Within r²SCAN, amorphous Hf0.6Si0.4O2 on 4H-SiC (remark: a learned potential made the glass) is found to have a mass density of the insulator of 5.67 g/cm³ and an insulator's high-frequency relative permittivity ε∞ of 3.05. WSi2N4 on Bi2Se3 was studied in r²SCAN+rVV10 with HSE06 band edges, where its conduction-band offset (WSi₂N₄ minus Bi₂Se₃) equals 2.44 eV. a film of C2/m AlNbO₄(001) on F-43m InP(100) was studied in r²SCAN+rVV10, where its interface separation energy equals 0.524 J/m², its shortest nearest-neighbor distance across the interface equals 2.31 angstrom and its interface dipole barrier equals -0.618 eV. Within r²SCAN+rVV10 with HSE06 band edges, Cmcm TiSi₂(010)/Fd-3m MgAl₂O₄(100) (remark: this method failed a lab check: a barrier's change between two metals on one substrate) is found to have a barrier height ΦBn of 2.53 eV and a barrier height ΦBp of 4.74 eV.